Within rev-vdW-DF2, oxygen in-diffusion at Ru(0001) (1.7 O/nm², most stable site at depth ≤ 2.15 Å → most stable site at 2.15–4.3 Å depth) is found to have an overall barrier (without zero-point energy) of 2.61 eV, a zero-point correction to the barrier of -0.02 eV and a rate prefactor (300 °C) of 8e+12 s⁻¹.

Within one-shot HSE06 on r2SCAN+rVV10 orbitals and geometries, a free-standing β-Ga₂O₃ (001) slab (C2/m phase) with 5 cation layers (pristine surface, indexed using lattice parameters 12.2, 3.0 and 5.8 Å) (remark: not checked against measurements; the k-mesh can miss a band edge) is found to have an electron affinity (from the bulk band edge, face with the higher vacuum level) of 5.32 eV and an electron affinity (from the bulk band edge, face with the lower vacuum level) of 5.17 eV.

Within HSE06 on r2SCAN geometries, an In atom (with a share of the trapped electrons; neighbours O at 2.12, 2.13, 2.22, 2.28 and 2.52 Å; nearest metal Zn at 2.67 Å; 1.97 Å from the defect) at an O vacancy (charge 0; the missing O was bonded to 2 In and 2 Zn; nearest metals In at 2.0 Å, Zn at 2.0 Å, Zn at 2.1 Å, In at 2.4 Å and Zn at 3.4 Å) in amorphous In-Zn oxide (In:Zn = 1:2) (remark: such values missed their lab check, which had only other elements; a learned potential made the glass; it may ionize in a larger cell) is found to have a quadrupole coupling C_Q of ¹¹⁵In of 204 MHz and a field-gradient asymmetry η of 0.30.

the removal of one hydrogen atom from an isolated S(O)H molecule to leave SO was studied in ωB97M-V//ωB97X-D3(BJ) (remark: not checked against measurements), where its bond dissociation energy at 0 K equals 2.50 eV.

hydroxylated monoclinic HfO₂(1̄11) (2.3 terminal + 2.3 bridging OH nm⁻²) after adsorbing 3.1 HCl nm⁻² (1.31 nm^2 surface supercell) was studied in HSE06//r2SCAN+rVV10 (remark: a rebuilt layer, which a real surface needn't reach), where its shift of the vacuum level from the unmodified surface (against the potential deep in the slab) equals 0.60 eV.

SnO₂:F (P42/mnm, 1.56% of O sites, [F] = 8.6×10²⁰ cm⁻³) (non-SOC calculation, ordered array of neutral impurities, host at its undoped r2SCAN lattice constants) was studied in r2SCAN (remark: the same calculation in HSE06 missed its lab check), where its optical effective mass along c (undoped host with as many electrons in rigid bands) equals 0.332 m_e and its optical effective mass perpendicular to c (undoped host with as many electrons in rigid bands) equals 0.405 m_e.

an isolated pair of neutral O and Bi atoms (lowest electronic state found) was studied in scalar-relativistic r2SCAN, where its highest occupied orbital energy (1.8 Å apart) equals -4.51 eV.

An O atom (bonded to 4 In; 2.65 Å from the defect) at interstitial H (charge +1; as a hydroxyl; nearest metals In at 2.5 Å, In at 2.7 Å, In at 2.8 Å, In at 2.8 Å and In at 2.9 Å) in amorphous indium-zinc oxide (5:1 In:Zn) was studied in HSE06 on r2SCAN geometries (remark: such values missed their lab check; a learned potential made the glass), where its quadrupole coupling C_Q of ¹⁷O equals -2.01 MHz.

the elementary step Al(C₂H₅)₃Cl* → Al(C₂H₅)₂Cl* + C₂H₅* on Al₃Sc(111) with mixed Al/Sc termination was studied in optB88-vdW//rev-vdW-DF2 (remark: the same calculation in rev-vdW-DF2 missed its lab check), where its activation barrier from the adsorbed reactant equals 0.49 eV.

Within ωB97M-V//PBE0-D3(BJ), the gas-phase reaction Hf(OMe)4 + HF → HfF(OMe)3 + MeOH (remark: not checked against measurements; the reactants first form a complex; the barrier from the reactants' complex may be much higher) is found to have an activation enthalpy at 298 K (one step, from separated reactants) of -42.8 kJ/mol, a Gibbs energy of activation at 298 K and 1 bar (one step, from separated reactants) of -4 kJ/mol, a Gibbs energy of activation at 500 K and 1 bar (one step, from separated reactants) of 23 kJ/mol and a Gibbs energy of activation at 700 K and 1 bar (one step, from separated reactants) of 50 kJ/mol.

Within optB88-vdW//rev-vdW-DF2, the dissociation of SiH₃CH₃* into SiH₂CH₃* and H* on the Si-terminated HfSi(210) surface (lattice parameters b < c < a) (remark: not checked against measurements) is found to have a reaction energy (each species adsorbed separately) of -0.04 eV.

Within r2SCAN+rVV10, one Ni atom on a substrate-free 1T-PtSe₂ single layer with an isolated Se vacancy in the upper atomic plane of Se (landing site for approach from below) (remark: this method missed its lab check) is found to have a height above the sheet's mid-plane of -0.09 Å.

Within r2SCAN+rVV10, isolated Pb atom on defective free-standing ML 1H-WS₂ (one V_S, upper S sublayer) (at the first-order saddle point of the penetration path) is found to have a deformation energy of the sheet of 8.56 eV.

Within PBEsol, the Σ39 (752)[-111] symmetric tilt grain boundary in bcc W (remark: the same calculation in r2SCAN missed its lab check) is found to have a grain boundary energy of 2.636 J/m².

An In atom (with a share of the trapped electrons; neighbours O at 2.16, 2.16, 2.20 and 2.25 Å; nearest metal Ga at 2.65 Å; 1.69 Å from the defect) at an O vacancy (charge 0; the missing O was bonded to 3 In and 1 Ga; nearest metals In at 1.7 Å, Ga at 1.8 Å, In at 2.4 Å, In at 2.6 Å and Zn at 3.3 Å) in low-density amorphous structure of InGaZnO₄ at 5.53 grams per cubic centimetre was studied in r2SCAN (remark: not checked against measurements; a learned potential made the glass; with the core hole its sign may differ), where its initial-state In 1s binding-energy shift (relative to its element's mean in the defect-free film) equals 0.04 eV and its initial-state In 1s binding-energy shift (relative to the same atom without the defect) equals 0.29 eV.

the O-doped Σ7(111) twist grain boundary in fcc Cu (1.16 nm² per solute atom) was studied in PBEsol (remark: the same calculation in r2SCAN missed its lab check), where its segregation energy from an interstitial site in bulk Cu (negative if bound) (most stable site) equals -0.81 eV.

Within rev-vdW-DF2, SiHCl₃ on the bare NiAl(110) surface (coverage 1.08 per nm², reacted: split into SiHCl2 (on Ni) and Cl (on Al and Ni), 1 Si-Cl bond opened) (remark: the same calculation in r2SCAN+rVV10 missed its lab check; other products may be lower) is found to have a reactive adsorption energy from the gas (negative if exothermic) of -1.30 eV.

the gas-phase reaction B(NEt2)3 → B(NEt2)2 + NEt2 was studied in CCSD(T)//PBE0-D3(BJ) (remark: not checked against measurements), where its bond dissociation enthalpy at 298 K equals 451.9 kJ/mol.

Within ωB97X-D3(BJ), the gas-phase abstraction Ru(EtCp)(dmpd) + H → Ru(cyclo[C(CH2CH2)CHCHCHCH])(dmpd) + H2 (dmpd: 2,4-dimethylpentadienyl) is found to have a reaction entropy at 298 K and 1 bar of 12.0 J/(mol K) and a zero-point contribution to the reaction enthalpy of -7.8 kJ/mol.

a V_S+V_S pair on adjacent sites of one surface sublayer in unsupported monolayer 1T-ZrS₂ was studied in r2SCAN+rVV10 (remark: depends on the cell's size; not checked against measurements), where its formation energy when neutral (from α-S) equals 6.77 eV, its formation energy when neutral (Zr-rich) equals 1.58 eV and its formation energy when neutral (S-rich) equals 6.77 eV.

Within rev-vdW-DF2, the dissociation of adsorbed MoOCl₄ into adsorbed MoOCl₃ and Cl on Cl-precovered Mo(110) (5.3 Cl atoms per nm²) (cell cross-section 1.12 nm^2) (remark: the layer rearranges into a higher form than its reference, and a lower one may exist) is found to have a Mo-Cl distance in the transition state (breaking bond) of 3.14 Å, a magnitude of the transition state's imaginary frequency (rigid slab) of 46 cm-1, a net Bader charge on the adsorbate in the transition state of -2.15 e and a zero-point correction to the forward barrier of -0.01 eV.

The vacancy–vacancy complex (V_O–V_Si) in HfSiO₄ (hafnium silicate) in I4₁/amd (charge -3, spin 1/2, about Cs symmetry, nucleus: Hf with 7 O at 1.98 to 2.37 Å, 3.64 Å from the atom with the most spin) was studied in HSE06 (remark: hardly checked against measurements for such a metal; the orbital term is left out, and may be large; the isotropic part lacks core polarization), where its principal ¹⁷⁷Hf hyperfine value (smallest in size) equals 86.8 MHz, its principal ¹⁷⁷Hf hyperfine value (middle in size) equals 90.4 MHz and its principal ¹⁷⁷Hf hyperfine value (largest in size) equals 111 MHz.

Y₄RuCd in F4̄3m (r2SCAN-relaxed structure) was studied in LAK + Boltzmann transport with a constant mean free path (remark: the same calculation in r2SCAN missed its lab check), where its ordinary weak-field Hall coefficient at 295 K (negative if electron-like) equals -0.466 ×10⁻¹⁰ m³/C.

Within ωB97M-V//ωB97X-D3(BJ), the gas-phase dissociation Mo(NtBu)(NH2)2⁻ → Mo(NH2)2⁻ + NtBu (remark: not checked against measurements) is found to have a dissociation energy at 0 K of 4.68 eV.

Within ωB97M-V/SMD//B3LYP-D4, the aqueous cleavage of the Si-Si bond of SiH-Si across the dimer of a nine-atom cage cut from Si(100) and capped with H (a cluster model of silicon) by HF2⁻ (3 further explicit waters, etchant at 1 mol/L, associative path) (remark: this method missed its lab check; no saddle was found, so a constrained structure stands in for it) is found to have an electronic energy of the second transition state relative to the separated reactants (Si-Si breaks) of 19.5 kJ/mol.

an adsorption layer of CH₃C on the (101̄1) facet of epsilon-phase TaN with nitrogen termination (cell cross-section 1.12 nm^2) was studied in rev-vdW-DF2 (remark: not checked against measurements; the surface itself rearranges; lies above a mixture of thinner and denser layers in rev-vdW-DF2), where its mean formation energy per adsorbate (8.0 per nm², against CH4(g) and H2(g)) equals 2.06 eV.

Within DD-r2SCAN, an O self-interstitial in bixbyite indium oxide in Ia3̄ (lowest-energy structure taken separately for each charge) (remark: not checked against measurements) is found to have a relaxation volume (charge 0) of 7.8 Å³, a slope of the formation energy with tensile biaxial strain in the (001) plane (charge 0, minimum over orientations) of -113 meV/%, a slope of the formation energy with tensile biaxial strain in the (001) plane (charge 0, maximum over orientations) of -61 meV/%, a slope of the formation energy with tensile strain under uniaxial stress along [110] (charge 0, minimum over orientations) of -71 meV/% and a slope of the formation energy with tensile strain under uniaxial stress along [110] (charge 0, maximum over orientations) of -6 meV/%.

Within transition-state theory on optB88-vdW//r2SCAN+rVV10, hexamethyldisilazane adsorbed on amorphous SiO2 with 4.1 OH per nm² (1.45 nm² cell, gas at 10 Pa) (remark: not checked against measurements; one patch of a glass that a learned potential made; the reference surface relaxed to a lower form; the slab has a lower form) is found to have a log10 of the equilibrium fractional coverage by the intact molecule, ignoring reactions (250 °C) of -2.1.

Within r2SCAN+rVV10, the band of the Mo-F stretch of F bonded to Mo (2 modes per cell) at the reacting site before the step O-MoF5* + H2O → O-MoF4(OH)* + HF (earlier: MoF6 binds at O-H and loses F as HF) on (0001)-oriented α-Al₂O₃ with a hydroxylated surface (15.3 bridging OH sites/nm²) (supercell cross-section 1.4 nm²) is found to have a mean length of the stretching bonds of 1.857 Å and a Cartesian force constant between the bond's two atoms (along the bond) of 22.3 eV/Å².

O vacancy with 2 added H atoms near the amorphous Al₂O₃/amorphous In₃GaZn₂O₈ interface (0.4 Å from interface 1 on the amorphous In₃GaZn₂O₈ side) was studied in r2SCAN (remark: one site in one model; not checked against measurements), where its binding energy (positive if bound) relative to 2 free H atoms (charge 0 before and after) equals 5.36 eV.

Within r2SCAN ΔSCF on r2SCAN+rVV10 geometries, a Hf atom (in C9H24HfN3; bonded to 3 N, and to 2 N of the surface) of the adsorbed product of the step N-H* + Hf(NEtMe)4 → N-Hf(NEtMe)3* + HNEtMe on Si(100)-(2×1) with every dimer capped by one NH₂ and one H, the NH₂ groups aligned on one side of the row (θ = 0.85 nm⁻²) (remark: not checked against measurements; the product may have lower forms; less sure for a transition metal in a compound) is found to have an initial-state part of the Hf 4f7/2 shift (relative to Hf bonded to 4 N in gaseous Hf(NEtMe)4) of 0.26 eV.

A free-standing (100) nanofilm (thickness 0.77 nm) of NiSi (nickel monosilicide) in Pnma (12-atomic-layer slab, Si-terminated on both sides, unrelaxed spacing of 0.87 Å to the subsurface Ni layer, ordered F adlayer (5.4 atoms/nm²) on the top surface, T = 300 K, transport along [010], projected onto atomic spheres) was studied in r2SCAN, where its share of the ballistic conductance (on the adsorbed F) equals 0.7 %, its share of the ballistic conductance (layer 1 from the top, Si) equals 2.3 %, its share of the ballistic conductance (layer 2 from the top, Ni) equals 16.9 %, its share of the ballistic conductance (layer 3 from the top, Ni) equals 10.3 %, its share of the ballistic conductance (layer 4 from the top, Si) equals 2.8 % and its share of the ballistic conductance (layer 5 from the top, Si) equals 3.0 %.